Task: estimate the LAK with a full core hole on r2SCAN geometries result for an O atom (neighbours Ga at 1.80 Å (which has 4 O), Zn at 1.91 Å (4 O), In at 2.18 Å (5 O)) in InGaZnO₄ with an amorphous structure (defect-free quenched configuration #1, spectral broadening 1 eV, measured ZnO peak used as the energy calibration standard) (remark: such values missed their lab check; a learned potential made the glass).
Answer: onset of the O K-edge absorption (where the cross-section reaches 0.25 Mb) 531.92 eV, centroid of the O K-edge absorption (over 528 to 548 eV) 538.62 eV, peak energy of the O K-edge absorption (1st of 4 peaks) 535.1 eV, peak energy of the O K-edge absorption (2nd of 4 peaks) 537.2 eV, peak energy of the O K-edge absorption (3rd of 4 peaks) 539.8 eV and peak energy of the O K-edge absorption (4th of 4 peaks) 545.9 eV

Task: estimate the r2SCAN with half a core hole result for an O atom (neighbours Ga at 1.91 Å (which has 4 O), Zn at 1.98 Å (4 O), Zn at 2.11 Å (4 O), In at 2.45 Å (6 O), Zn at 2.45 Å (4 O)) in a-In–Ga–Zn–O with cation ratio In:Ga:Zn = 1:1:2 (sample from quench run 3, no defects, structurally rearranged to lower energy, line broadening of 1 eV, absolute energy scale set by the measured peak of ZnO) (remark: such values missed their lab check; a learned potential made the glass).
Answer: onset of the O K-edge absorption (where the cross-section reaches 0.25 Mb) 532.17 eV, centroid of the O K-edge absorption (over 528 to 548 eV) 538.45 eV, peak energy of the O K-edge absorption (1st of 4 peaks) 534.8 eV, peak energy of the O K-edge absorption (2nd of 4 peaks) 536.2 eV, peak energy of the O K-edge absorption (3rd of 4 peaks) 538.1 eV and peak energy of the O K-edge absorption (4th of 4 peaks) 546.5 eV

Q: What does r2SCAN with half a core hole give for an O atom (neighbours Ga at 1.83 Å (which has 4 O), Ga at 1.86 Å (5 O), In at 2.13 Å (5 O)) in a-In–Ga–Zn–O with cation ratio In:Ga:Zn = 1:2:1 (defect-free quenched configuration #3, spectral broadening 1 eV, measured ZnO peak used as the energy calibration standard) (remark: such values missed their lab check; a learned potential made the glass)?
A: The onset of the O K-edge absorption (where the cross-section reaches 0.25 Mb) is 532.92 eV, the centroid of the O K-edge absorption (over 528 to 548 eV) is 539.19 eV, the peak energy of the O K-edge absorption (1st of 2 peaks) is 535.3 eV and the peak energy of the O K-edge absorption (2nd of 2 peaks) is 538.1 eV.

Task: estimate the r2SCAN with a full core hole result for a hydroxyl's O at interstitial H (charge +1) in a-In–Ga–Zn–O with cation ratio In:Ga:Zn = 1:1:4 (remark: such values missed their lab check; a learned potential made the glass; some sites include a lasting rearrangement of the glass).
Answer: onset of the O K-edge absorption (where the cross-section reaches 0.25 Mb, with 1 eV broadening, calibrated to ZnO's measured peak, mean over 15 sites) 533.56 eV, onset of the O K-edge absorption (where the cross-section reaches 0.25 Mb, with 1 eV broadening, calibrated to ZnO's measured peak, lowest of 15 sites) 532.39 eV, onset of the O K-edge absorption (where the cross-section reaches 0.25 Mb, with 1 eV broadening, calibrated to ZnO's measured peak, highest of 15 sites) 534.19 eV, scatter (1σ) of the onset of the O K-edge absorption (over 15 sites) 0.48 eV, onset of the O K-edge absorption (where the cross-section reaches 0.25 Mb, with 1 eV broadening, calibrated to ZnO's measured peak, mean over the 3 sites where it's bonded to 1 Ga and 2 Zn) 533.97 eV and onset of the O K-edge absorption (where the cross-section reaches 0.25 Mb, with 1 eV broadening, calibrated to ZnO's measured peak, mean over the 4 sites where it's bonded to 1 In and 2 Zn) 533.66 eV

Q: What does r2SCAN with a full core hole give for an O atom (neighbours Ga at 1.91 Å (which has 4 O), Zn at 2.01 Å (4 O), In at 2.26 Å (5 O), In at 2.28 Å (5 O); 2.14 Å from the defect) at an O vacancy (charge +2; the missing O was bonded to 1 In, 1 Ga and 2 Zn; nearest metals Zn at 2.0 Å, Ga at 2.1 Å, In at 2.3 Å, Zn at 2.8 Å and Zn at 3.0 Å) in amorphous In-Ga-Zn oxide (In:Ga:Zn = 5:1:6) (1 eV broadening, energy scale calibrated to ZnO's measured peak) (remark: such values missed their lab check; a learned potential made the glass)?
A: The onset of the O K-edge absorption (where the cross-section reaches 0.25 Mb) is 531.87 eV, the centroid of the O K-edge absorption (over 528 to 548 eV) is 538.39 eV, the peak energy of the O K-edge absorption (1st of 2 peaks) is 534.1 eV and the peak energy of the O K-edge absorption (2nd of 2 peaks) is 538.8 eV.

Q: What does r2SCAN with a full core hole give for an O atom (neighbours Ga at 1.84 Å (which has 4 O), Zn at 2.01 Å (4 O), In at 2.10 Å (5 O); 2.46 Å from the defect) at an O vacancy (charge +2; the missing O was bonded to 2 In and 1 Zn; nearest metals In at 2.2 Å, Zn at 2.4 Å, In at 2.4 Å, In at 3.1 Å and Zn at 3.2 Å) in a-In–Ga–Zn–O with cation ratio In:Ga:Zn = 2:1:1 (broadened by 1 eV, energy scale aligned to the experimental peak of ZnO) (remark: such values missed their lab check; a learned potential made the glass)?
A: The onset of the O K-edge absorption (where the cross-section reaches 0.25 Mb) is 531.67 eV, the centroid of the O K-edge absorption (over 528 to 548 eV) is 538.23 eV, the peak energy of the O K-edge absorption (1st of 3 peaks) is 535.1 eV, the peak energy of the O K-edge absorption (2nd of 3 peaks) is 540.2 eV and the peak energy of the O K-edge absorption (3rd of 3 peaks) is 543.6 eV.

Q: What does r2SCAN with half a core hole give for an O atom (neighbours Ga at 1.91 Å (which has 5 O), In at 2.09 Å (4 O), In at 2.13 Å (5 O); 3.06 Å from the defect) at an O vacancy (charge 0; the missing O was bonded to 2 In and 1 Ga; nearest metals In at 1.8 Å, In at 2.3 Å, Ga at 3.0 Å, Ga at 3.1 Å and Ga at 3.3 Å) in amorphous In-Ga-O with In:Ga = 1:1 (broadened by 1 eV, energy scale aligned to the experimental peak of ZnO) (remark: such values missed their lab check; a learned potential made the glass)?
A: The onset of the O K-edge absorption (where the cross-section reaches 0.25 Mb) is 530.91 eV, the centroid of the O K-edge absorption (over 528 to 548 eV) is 538.71 eV, the peak energy of the O K-edge absorption (1st of 3 peaks) is 534.9 eV, the peak energy of the O K-edge absorption (2nd of 3 peaks) is 537.3 eV and the peak energy of the O K-edge absorption (3rd of 3 peaks) is 539.9 eV.

Q: What does r2SCAN with half a core hole give for an O atom (neighbours Ga at 1.84 Å (which has 4 O), In at 2.12 Å (5 O), In at 2.15 Å (6 O)) in a-In–Ga–Zn–O with cation ratio In:Ga:Zn = 3:1:1 (defect-free quenched configuration #2, spectral broadening 1 eV, measured ZnO peak used as the energy calibration standard) (remark: such values missed their lab check; a learned potential made the glass)?
A: The onset of the O K-edge absorption (where the cross-section reaches 0.25 Mb) is 531.73 eV, the centroid of the O K-edge absorption (over 528 to 548 eV) is 538.73 eV, the peak energy of the O K-edge absorption (1st of 4 peaks) is 533.9 eV, the peak energy of the O K-edge absorption (2nd of 4 peaks) is 536.2 eV, the peak energy of the O K-edge absorption (3rd of 4 peaks) is 541.4 eV and the peak energy of the O K-edge absorption (4th of 4 peaks) is 544.7 eV.

Task: estimate the r2SCAN with half a core hole result for an O atom (neighbours In at 2.07 Å (which has 5 O), Zn at 2.08 Å (4 O), In at 2.11 Å (6 O), In at 2.18 Å (6 O)) in a-In–Ga–Zn–O with cation ratio In:Ga:Zn = 2:1:2 (defect-free quenched configuration #4, spectral broadening 1 eV, measured ZnO peak used as the energy calibration standard) (remark: such values missed their lab check; a learned potential made the glass).
Answer: onset of the O K-edge absorption (where the cross-section reaches 0.25 Mb) 531.85 eV, centroid of the O K-edge absorption (over 528 to 548 eV) 538.57 eV, peak energy of the O K-edge absorption (1st of 2 peaks) 533.9 eV and peak energy of the O K-edge absorption (2nd of 2 peaks) 537.8 eV

Q: What does r2SCAN with a full core hole give for an O atom (neighbours Zn at 2.04 Å (which has 5 O), In at 2.06 Å (5 O), In at 2.09 Å (5 O), Zn at 2.10 Å (5 O)) in amorphous In-Zn oxide (In:Zn = 1:1) (defect-free, quenched sample 4, 1 eV broadening, energy scale calibrated to ZnO's measured peak) (remark: such values missed their lab check; a learned potential made the glass)?
A: The onset of the O K-edge absorption (where the cross-section reaches 0.25 Mb) is 531.75 eV, the centroid of the O K-edge absorption (over 528 to 548 eV) is 538.49 eV, the peak energy of the O K-edge absorption (1st of 3 peaks) is 535.4 eV, the peak energy of the O K-edge absorption (2nd of 3 peaks) is 538.8 eV and the peak energy of the O K-edge absorption (3rd of 3 peaks) is 541.8 eV.

Task: estimate the r2SCAN with a full core hole result for an O atom (neighbours Ga at 1.88 Å (which has 4 O), Zn at 1.98 Å (4 O), Zn at 2.10 Å (4 O), In at 2.25 Å (5 O)) in a-In–Ga–Zn–O with cation ratio In:Ga:Zn = 1:3:6 (defect-free quenched configuration #2, spectral broadening 1 eV, measured ZnO peak used as the energy calibration standard) (remark: such values missed their lab check; a learned potential made the glass).
Answer: onset of the O K-edge absorption (where the cross-section reaches 0.25 Mb) 532.41 eV, centroid of the O K-edge absorption (over 528 to 548 eV) 538.33 eV, peak energy of the O K-edge absorption (1st of 3 peaks) 534.0 eV, peak energy of the O K-edge absorption (2nd of 3 peaks) 537.2 eV and peak energy of the O K-edge absorption (3rd of 3 peaks) 542.4 eV

Q: What does r2SCAN with a full core hole give for an O atom (neighbours Zn at 1.99 Å (which has 4 O), In at 2.14 Å (5 O), In at 2.30 Å (5 O), In at 2.39 Å (4 O); 2.97 Å from the defect) at an O vacancy (charge 0; the missing O was bonded to 3 In and 1 Zn; nearest metals Zn at 1.5 Å, In at 2.0 Å, In at 2.4 Å, In at 2.7 Å and In at 3.4 Å) in amorphous In-Ga-Zn oxide (In:Ga:Zn = 3:1:2) (1 eV broadening, energy scale calibrated to ZnO's measured peak) (remark: such values missed their lab check; a learned potential made the glass; includes a lasting rearrangement of the glass)?
A: The onset of the O K-edge absorption (where the cross-section reaches 0.25 Mb) is 530.95 eV, the centroid of the O K-edge absorption (over 528 to 548 eV) is 538.12 eV, the peak energy of the O K-edge absorption (1st of 2 peaks) is 534.7 eV and the peak energy of the O K-edge absorption (2nd of 2 peaks) is 536.8 eV.

Q: What does r2SCAN with half a core hole give for an O atom (neighbours In at 2.05 Å (which has 5 O), In at 2.09 Å (6 O), In at 2.25 Å (6 O), In at 2.47 Å (6 O)) in amorphous In-Ga-O with In:Ga = 3:1 (sample from quench run 1, no defects, structurally rearranged to lower energy, line broadening of 1 eV, absolute energy scale set by the measured peak of ZnO) (remark: such values missed their lab check; a learned potential made the glass)?
A: The onset of the O K-edge absorption (where the cross-section reaches 0.25 Mb) is 531.29 eV, the centroid of the O K-edge absorption (over 528 to 548 eV) is 538.53 eV, the peak energy of the O K-edge absorption (1st of 3 peaks) is 533.2 eV, the peak energy of the O K-edge absorption (2nd of 3 peaks) is 537.4 eV and the peak energy of the O K-edge absorption (3rd of 3 peaks) is 540.8 eV.